DFT results

Within r2SCAN+rVV10, molybdic oxide (MoO3) (Ama2, No. 40) is found to have a formation energy of -2.06 eV per atom. Experiment gives MoO3 (Pnma) a formation enthalpy of -180 kcal/mol.

Within r²SCAN, Nb5SiBi2 (I4/mcm) is found to have a formation energy of -0.13 eV per atom.

Within HSE, zirconium oxide sulfide (ZrOS) (Pnma, No. 62) is found to have a formation energy of -2.56 eV per atom.

BiNi6O8 (Fm-3m, No. 225) was studied in r²SCAN, where its formation energy equals -0.94 eV per atom.

Within GGA-PBEsol, LaAg8Ga4 (I4/mcm, No. 140) is found to have a formation energy of -0.17 eV per atom.

Within r2SCAN+rVV10, Zn4Sn2SeS3Cl8 (Pm) is found to have a formation energy of -1.11 eV per atom.

Nb2B (P42/mnm, No. 136) was studied in r²SCAN, where its formation energy equals -0.29 eV per atom.

Ba4Nb3O10 (I4/mmm) was studied in r²SCAN, where its formation energy equals -3.08 eV per atom.

MgMoO4 (P-1) was studied in r²SCAN, where its formation energy equals -2.47 eV per atom. As measured, MgMoO4 (C2/m) has a formation enthalpy of -329.9 kcal/mol, or -2.384 eV/atom (298 K).

Within r2SCAN+rVV10, BeO (F-43m) is found to have a formation energy of -3.02 eV per atom. When BeO (P63mc) is measured, the formation enthalpy is -143.1 kcal/mol (298 K).

Ti3Ta3C4N2 (P-3m1) was studied in r²SCAN, where its formation energy equals -1.16 eV per atom.

Within r²SCAN, VMoN2 (P-6m2) is found to have a formation energy of -0.90 eV per atom.

Within r²SCAN, K3Sr2P (R-3m, No. 166) is found to have a formation energy of -0.50 eV per atom.

Within r²SCAN, Sc3AlTe6 (R3) is found to have a formation energy of -1.14 eV per atom.

Within r2SCAN+rVV10, Ti3SeS5 (Pmn21, No. 31) is found to have a formation energy of -1.45 eV per atom.

CaAl2SiS6 (Cmce, No. 64) was studied in r²SCAN, where its formation energy equals -1.35 eV per atom.